DFT results

Zr₄Ru (space group I4/m, #87)
functional: GGA-PBEsol
elastic constant C33: 211.0 GPa
elastic constant C44: 49.17 GPa
Poisson's ratio (Hill average): 0.320
longitudinal speed of sound in a polycrystal: 4.877 km/s
transverse speed of sound in a polycrystal: 2.507 km/s
elastic Debye temperature: 308.3 K

Rb2KCu3P2 (space group R-3m)
functional: r²SCAN
elastic constant C33: 51.97 GPa
elastic constant C44: 11.44 GPa
Poisson's ratio (Hill average): 0.354
longitudinal speed of sound in a polycrystal: 3.213 km/s
transverse speed of sound in a polycrystal: 1.528 km/s
elastic Debye temperature: 174.6 K

GaAlS₃ (space group R3c, #161)
functional: GGA-PBEsol
elastic constant C33: 171.9 GPa
elastic constant C44: 38.96 GPa
highest zone-centre vibration of the computed cell: 394.4 cm⁻¹
Poisson's ratio (Hill average): 0.303
longitudinal speed of sound in a polycrystal: 6.689 km/s
transverse speed of sound in a polycrystal: 3.556 km/s

RbLiTeCl₆ (space group P312, #149)
functional: GGA-PBEsol
elastic constant C33: 15.29 GPa
elastic constant C44: 6.31 GPa
Poisson's ratio (Hill average): 0.312
longitudinal speed of sound in a polycrystal: 2.816 km/s
transverse speed of sound in a polycrystal: 1.471 km/s
elastic Debye temperature: 156.7 K

V₈Cr (space group I4/mmm, #139)
functional: GGA-PBEsol
elastic constant C33: 322.3 GPa
elastic constant C44: 19.34 GPa
Poisson's ratio (Hill average): 0.412
longitudinal speed of sound in a polycrystal: 6.199 km/s
transverse speed of sound in a polycrystal: 2.401 km/s
elastic Debye temperature: 347.2 K

La₄Ag₂O (space group I4/mmm, #139)
functional: GGA-PBEsol
elastic constant C33: 99.13 GPa
elastic constant C44: 12.08 GPa
Poisson's ratio (Hill average): 0.363
longitudinal speed of sound in a polycrystal: 3.591 km/s
transverse speed of sound in a polycrystal: 1.665 km/s
elastic Debye temperature: 187.5 K

Cs₃K₂AuAs₂ (space group R3̄m, #166)
functional: GGA-PBEsol
elastic constant C33: 46.54 GPa
elastic constant C44: 6.10 GPa
Poisson's ratio (Hill average): 0.283
longitudinal speed of sound in a polycrystal: 2.526 km/s
transverse speed of sound in a polycrystal: 1.389 km/s
elastic Debye temperature: 140.8 K

Ca₄HfNb₃N₈ (space group R3̄m, #166)
functional: HSE
elastic constant C33: 401.7 GPa
elastic constant C44: 140.6 GPa
Poisson's ratio (Hill average): 0.200

La₆InSn₂ (space group P6̄2m, #189)
functional: GGA-PBEsol
elastic constant C33: 51.25 GPa
elastic constant C44: 16.12 GPa
Poisson's ratio (Hill average): 0.365
longitudinal speed of sound in a polycrystal: 3.118 km/s
transverse speed of sound in a polycrystal: 1.435 km/s
elastic Debye temperature: 151.7 K

ordered CaSnAs₀.₅P₀.₅ (space group P4mm, #99)
functional: GGA-PBEsol
elastic constant C33: 103.4 GPa
elastic constant C44: 21.65 GPa
Poisson's ratio (Hill average): 0.259
longitudinal speed of sound in a polycrystal: 4.327 km/s
transverse speed of sound in a polycrystal: 2.469 km/s
elastic Debye temperature: 277.1 K

Nb₂CoAl₃ (space group P6₃/mmc, #194)
functional: GGA-PBEsol
elastic constant C33: 309.2 GPa
elastic constant C44: 115.2 GPa
Poisson's ratio (Hill average): 0.232
longitudinal speed of sound in a polycrystal: 7.168 km/s
transverse speed of sound in a polycrystal: 4.232 km/s
elastic Debye temperature: 572.4 K

Zr₃In₂Al (space group P4/mmm, #123)
functional: GGA-PBEsol
elastic constant C33: 158.8 GPa
elastic constant C44: 87.97 GPa
Poisson's ratio (Hill average): 0.280
longitudinal speed of sound in a polycrystal: 4.994 km/s
transverse speed of sound in a polycrystal: 2.760 km/s
elastic Debye temperature: 334.9 K

Ti₆CuAl₂ (space group P6̄2m, #189)
functional: GGA-PBEsol
elastic constant C33: 198.7 GPa
elastic constant C44: 66.92 GPa
highest zone-centre vibration of the computed cell: 378.8 cm⁻¹
Poisson's ratio (Hill average): 0.288
longitudinal speed of sound in a polycrystal: 6.727 km/s
transverse speed of sound in a polycrystal: 3.672 km/s

CuHg₂AlS₄ (space group I4̄, #82)
functional: r²SCAN
elastic constant C33: 85.68 GPa
elastic constant C44: 33.33 GPa
Poisson's ratio (Hill average): 0.349
longitudinal speed of sound in a polycrystal: 4.178 km/s
transverse speed of sound in a polycrystal: 2.014 km/s
elastic Debye temperature: 241.1 K

TaRuCo (space group P6₃/mmc, #194)
functional: r²SCAN
elastic constant C33: 487.8 GPa
elastic constant C44: 77.48 GPa
Poisson's ratio (Hill average): 0.318
longitudinal speed of sound in a polycrystal: 5.589 km/s
transverse speed of sound in a polycrystal: 2.887 km/s
elastic Debye temperature: 403.1 K

HfPtGa6 (space group R-3m)
functional: GGA-PBEsol
elastic constant C33: 108.0 GPa
elastic constant C44: 30.41 GPa
Poisson's ratio (Hill average): 0.299

CoPtNi₂Si₅ (space group P3m1, #156)
functional: GGA-PBEsol
elastic constant C33: 238.3 GPa
elastic constant C44: 59.99 GPa
Poisson's ratio (Hill average): 0.375
longitudinal speed of sound in a polycrystal: 5.779 km/s
transverse speed of sound in a polycrystal: 2.587 km/s
elastic Debye temperature: 367.1 K

ordered PbSnSe₀.₅Te₁.₅ (space group R3̄m, #166)
functional: r²SCAN
elastic constant C33: 67.36 GPa
elastic constant C44: 43.90 GPa
Poisson's ratio (Hill average): 0.238
longitudinal speed of sound in a polycrystal: 3.392 km/s
transverse speed of sound in a polycrystal: 1.988 km/s
elastic Debye temperature: 206.3 K

TiNi3Zn2 (space group P4/mmm)
functional: GGA-PBEsol
elastic constant C33: 200.7 GPa
elastic constant C44: 105.6 GPa
Poisson's ratio (Hill average): 0.363
longitudinal speed of sound in a polycrystal: 5.370 km/s
transverse speed of sound in a polycrystal: 2.489 km/s
elastic Debye temperature: 364.9 K

Nb₆Ru₇ (space group R3̄m, #166)
functional: GGA-PBEsol
elastic constant C33: 412.2 GPa
elastic constant C44: 72.24 GPa
Poisson's ratio (Hill average): 0.346
longitudinal speed of sound in a polycrystal: 6.055 km/s
transverse speed of sound in a polycrystal: 2.940 km/s
elastic Debye temperature: 393.9 K

Ca₄AgAu₂Bi (space group R3̄m, #166)
functional: HSE
elastic constant C33: 43.02 GPa
elastic constant C44: 19.55 GPa
energy of mixing from Ca4Ag3Bi and Ca4Au3Bi in the R-3m structure: -9.218 meV/atom
Poisson's ratio (Hill average): 0.305
longitudinal speed of sound in a polycrystal: 2.982 km/s
transverse speed of sound in a polycrystal: 1.579 km/s

PtNi₃Ge₂ (space group P4mm, #99)
functional: HISS
elastic constant C33: 365.5 GPa
elastic constant C44: 51.31 GPa
Poisson's ratio (Hill average): 0.369

RuPt₈ (space group I4/mmm, #139)
functional: GGA-PBEsol
elastic constant C33: 387.1 GPa
elastic constant C44: 106.7 GPa
Poisson's ratio (Hill average): 0.363
longitudinal speed of sound in a polycrystal: 4.467 km/s
transverse speed of sound in a polycrystal: 2.071 km/s
elastic Debye temperature: 282.6 K

Hf₆GaBi₂ (space group P6̄2m, #189)
functional: GGA-PBEsol
elastic constant C33: 152.2 GPa
elastic constant C44: 65.42 GPa
Poisson's ratio (Hill average): 0.298
longitudinal speed of sound in a polycrystal: 3.770 km/s
transverse speed of sound in a polycrystal: 2.022 km/s
elastic Debye temperature: 242.1 K